Crystal, System, Functional, Pd 4d contribution to the orbital from which the electron is removed in vertical ionisation [%], C 2s contribution to the orbital from which the electron is removed in vertical ionisation [%], C 2p contribution to the orbital from which the electron is removed in vertical ionisation [%], O 2p contribution to the orbital from which the electron is removed in vertical ionisation [%], Root-mean-square (RMS) radius of the orbital from which the electron is removed in vertical ionization [angstrom]
gaseous Pd(CO)3, name: tricarbonylpalladium, ωB97M-V//ωB97X-D3(BJ), 62, 14, 12, 8, 1.5